Simulation summary

compound, case, method, remark, isotropic HFCC of ⁶⁷Zn [MHz], smallest-magnitude ⁶⁷Zn A-tensor principal component [MHz], ⁶⁷Zn hyperfine principal value (intermediate in magnitude) [MHz], ⁶⁷Zn hyperfine tensor eigenvalue of greatest magnitude [MHz]
"amorphous multicomponent oxide with In, Ga and Zn cations in a mole ratio of 1:1:4", "Zn atom (neighbours O at 1.90, 1.92, 1.94 and 2.12 Å; nearest metal Zn at 2.66 Å; 3.96 Å from the defect) at interstitial H (charge 0; as H on metal; nearest metals Zn at 1.7 Å, Zn at 2.0 Å, Zn at 3.0 Å, Zn at 3.2 Å and In at 3.3 Å)", r2SCAN meta-GGA, a learned potential made the glass; the structure isn't a minimum in HSE06; the isotropic part lacks core polarization; this form is never the stable one in HSE06, -8.6, -7.4, -7.9, -10.4
amorphous indium zinc oxide with an atomic In:Zn ratio of 1:2, "Zn atom (neighbours O at 1.97, 1.97, 1.99 and 2.01 Å; nearest metal Zn at 2.75 Å; 2.27 Å from the defect) at interstitial H (charge 0; as H on metal; nearest metals Zn at 1.7 Å, In at 2.0 Å, Zn at 2.3 Å, In at 2.8 Å and In at 2.9 Å)", LAK on r2SCAN geometries, a learned potential made the glass; the structure isn't a minimum in HSE06; the isotropic part lacks core polarization; this form is never the stable one in HSE06, -10.6, -9.2, -10.4, -12.1